Calculated properties

With binary-encounter-Bethe (BEB) theory on G0W0 levels//ωB97X-D3(BJ), we obtain for gaseous SeBr2 (name: selenium dibromide) (remark: this method missed its lab check) a peak electron-impact total ionization cross section (TICS) of 13.0 Å².

Calculations on a metal–ferroelectric–metal stack (P4mm PbZr0.5Ti0.5O3 (001) film, CoAl (001) electrodes with Co termination, short-circuited) (16 cation planes thick, ending in (Zr,Ti)O2 below and PbO above, ordered alloy, CsCl-type CoAl strained to fit the film, abrupt single-domain model, polarized away from the top interface) with spin-polarized r²SCAN+rVV10 on geometries relaxed without spin (remark: the same calculation in HSE06 missed its lab check; sensitive to spin; a band edge is near the Fermi level in r2SCAN+rVV10, so carriers may spill into the film) yield an electron Schottky barrier height with polarization pointing away from the interface of 1.04 eV, an EC − EF at the interface that the polarisation points towards of 0.16 eV, a depth of the valence-band maximum below the electrode Fermi level (P away from the interface) of 1.78 eV and a p-type Schottky barrier with polarisation pointing towards the interface of 2.67 eV.

Calculations on Zn2SnO4 (P4122) with Ce at 3.1×10²¹ cm⁻³ on 12.5% of Zn sites (periodic array of neutral dopants, site beside 4 O, at the undoped r2SCAN lattice, no spin-orbit coupling) with HSE06 on r²SCAN geometries (remark: not checked against measurements) yield a computed mean energy of the majority-spin Ce f level in the gap (above the valence band edge) of 2.59 eV, a computed bottom of the majority-spin Ce f level in the gap (above the valence band edge) of 2.58 eV, a computed top of the majority-spin Ce f level in the gap (above the valence band edge) of 2.60 eV, a filling of the majority-spin Ce f level in the gap of 100 % and a share on Ce of the majority-spin Ce f level in the gap of 99 %.

With r²SCAN-D4/SMD//B3LYP-D4, we obtain for the aqueous cleavage of the Si-H bond of Si(OH)-H on an edge of a ten-atom cage cut from silicon and capped with H, as on a (100) face (a cluster model of silicon) by HF2⁻ with NH4⁺ (3 further explicit waters, etchant at 1 mol/L, its parts already together, an alternative to the lowest path found, associative path) (remark: this method missed its lab check; rough, as a constrained structure stands in for a saddle) a Gibbs free energy of activation ΔG‡ at 25 °C for the greatest climb from the reactants or any previously reached minimum of 83.1 kJ/mol.

Calculations on a Ti_i center in MgZn7Se8 [F-43m] (an ordered alloy) with HSE (remark: a lower state may be missing; a charge may not be stable; a further charge may be stable; this method missed its lab check) yield a highest stable charge state of 3 e.

Calculations on a free-standing (111) film of 6 cation layers cut from monoclinic (P21/c) Hf0.5Zr0.5O2 (Hf and Zr in alternate planes, bare, doped with 1 Sr for Hf and 1 O vacancy per 49 Å² cell, dopants in the outermost cation layer) with PBEsol on r²SCAN+rVV10 geometries (remark: not checked against measurements) yield an energy of solution of rock-salt SrO with formation of monoclinic HfO2 of -0.667 eV per Sr and a ΔE_vac(doped) − ΔE_vac(undoped) with ΔE_vac taken as dopant-side face minus far face of -0.43 eV.

Calculations on the protonolysis channel of the gas-phase NbBr5 + HN(CH3)2 reaction leading to Nb(N(CH3)2)Br4 + HBr with ωB97X-D3(BJ) yield an entropy of reaction at 298 K and 1 bar of -7.3 J/(mol K) and a zero-point energy difference (products minus reactants) of -13.2 kJ/mol.

With LAK on r²SCAN geometries, we obtain for a Ga atom (bonded to 4 O; 3.64 Å from the defect) at an O vacancy holding two H (charge 0; as two H on metals; the missing O was bonded to 3 Ga; nearest metals Ga at 1.9 Å, Ga at 2.3 Å, Ga at 2.7 Å, Ga at 3.0 Å and Ga at 3.3 Å) in amorphous indium gallium oxide with an atomic In:Ga ratio of 1:2 (remark: such values missed their lab check; a learned potential made the glass; includes a lasting rearrangement of the glass) a ⁷¹Ga quadrupolar coupling constant C_Q of -11.8 MHz.

With r²SCAN, we obtain for an In atom (with a share of the trapped electrons; neighbours O at 2.10, 2.14 and 2.41 Å; nearest metal Zn at 2.80 Å; 1.52 Å from the defect) at an O vacancy (charge 0; the missing O was bonded to 3 In and 2 Zn; nearest metals In at 1.5 Å, In at 2.3 Å, In at 2.4 Å, Zn at 2.4 Å and Zn at 2.5 Å) in non-crystalline In–Ga–Zn oxide with [In]:[Ga]:[Zn] = 4:1:1 (remark: a learned potential made the glass) an increase in s-electron count within the atomic sphere relative to the same atom without the defect of 0.24.

Calculations on the reaction B-N + HBr → B-Br + H-N of one molecule with one B-N bond in amorphous Si28B24N54C8H10 cell representing SiBCN with 8 at.% H (at one 1.44 Å bond picked as typical, with the attacked B bonded to 2 N and 1 C, and the leaving N to 2 B and 1 Si at angles of 98° and 129° to the bond) with transition-state theory on r²SCAN+rVV10 (remark: not checked against measurements; the glass is a bond-switching model; the attacked bond doesn't fully break; no tunnelling or back reaction) yield a common logarithm of the preexponential factor A in s⁻¹ (T = 25 °C, zero-point contribution included) of 14.0, a common logarithm of the preexponential factor A in s⁻¹ (T = 400 °C, zero-point contribution included) of 13.5 and a common logarithm of the preexponential factor A in s⁻¹ (T = 900 °C, zero-point contribution included) of 13.4.

Calculations on an ordered monolayer of the carboxylic acid C13H10O2 (R-COOH → RCOO* + ½ H2, R = biphenyl-4-yl) on clean (110) facet of NiAl with r²SCAN+rVV10 on rev-vdW-DF2 geometries (remark: not checked against measurements; a small difference, which magnifies errors) yield a reaction energy ΔEr per molecule inserted into the monolayer (from 3.46 to 4.33 molecules/nm², negative if downhill) of -2.9 eV.

Calculations on BAs (F-43m) with S on 1.56% of the As sites (5.7×10²⁰ cm⁻³) (periodic array of neutral dopants, at the undoped r2SCAN lattice, no spin-orbit coupling) with HSE06 on r²SCAN geometries (remark: not checked against measurements) yield a ΔE_VBM (doped minus undoped, host cores aligned) of -0.039 eV, a band-unfolding weight of the VBM state of 99 %, a S share of the VB edge of 0.4 %, a shift of the conduction band minimum on doping, referenced to the host atomic cores of -0.079 eV, an unfolded weight at the conduction band edge Ec of 96 % and an atom-projected weight of S at the conduction band edge EC of 3.3 %.

Calculations on a Cr_Zr center in orthorhombic PbZrO3 with DD-RSH-CAM (remark: this charge state isn't settled) yield a shortest Cr–O separation, defect charge -1 of 2.00 Å, a displacement of Cr from the lattice site in charge state -1 of 0.08 Å, a shortest Cr–O separation, defect charge -2 of 2.06 Å, a displacement of Cr from the lattice site in charge state -2 of 0.05 Å, a shortest Cr–O separation, defect charge -3 of 1.97 Å and a displacement of Cr from the lattice site in charge state -3 of 0.81 Å.

With r²SCAN ΔSCF on r²SCAN+rVV10 geometries, we obtain for a surface Ta atom (bonded to H and 10 Ta, and to C of the adsorbate; 0.1 Å above the adsorbate-free surface's top heavy atom; one of 3 alike) beside reacted MgCp2 (split into C10H8Mg (on Ta) and 2 × H (on Ta)) on adsorbate-free Ta (110) facet (coverage 0.81 per nm²) (remark: its lab check passed, but had no case like this; other products may be lower) a binding energy of the Ta 4f7/2 photoemission line (zero at the Fermi level, calibrated using one measured line) of 22.06 eV, a tantalum 4f7/2 core-electron binding energy shift (ΔCEBE) from the same level in the substrate of 0.49 eV, a Ta 4f7/2 initial-state shift vs. the substrate line of 0.54 eV and a final-state (screening) contribution to the Ta 4f7/2 binding energy shift from the substrate line of -0.05 eV.

Calculations on Ni impurity in HfB2 [P6/mmm] (rich limits set by the pure elements or spontaneous vacancies, ignoring other compounds) with PBEsol on r²SCAN geometries (remark: the same calculation in r2SCAN missed its lab check; may not be converged with the cell's size; this route is in doubt) yield an equilibrium activation energy for diffusion by the Hf vacancy mechanism, relative to its most stable site (Hf-rich limit) of 14.02 eV and an equilibrium activation energy for diffusion by the Hf vacancy mechanism, relative to its most stable site (B-rich limit) of 6.58 eV.

With transition-state theory on HSE06-D3(BJ)//r²SCAN+rVV10 with a ωB97M-V cluster correction, we obtain for the reaction O-H* + SiMe4 → O-SiMe3* + CH4 (first ligand exchange) on a-SiO2 slab with a surface OH concentration of 4.1 per nm² (1.45 nm² cell) (remark: r2SCAN+rVV10 missed its lab check on barriers; one patch of a glass that a learned potential made; the reference surface relaxed to a lower form) a log10 of the reaction rate per free site (s⁻¹) from the gas phase at 1 Torr and 100 °C of -11.8, a log10 of the reaction rate per free site (s⁻¹) from the gas phase at 1 Torr and 200 °C of -8.9, a log10 of the reaction rate per free site (s⁻¹) from the gas phase at 1 Torr and 300 °C of -7.0, a log10 of the reaction rate per free site (s⁻¹) from the gas phase at 1 Torr and 400 °C of -5.7, a log10(kf/s⁻¹) at 100 °C starting from the adsorbed pre-reaction complex of -8.7 and a log10(kf/s⁻¹) at 200 °C starting from the adsorbed pre-reaction complex of -4.0.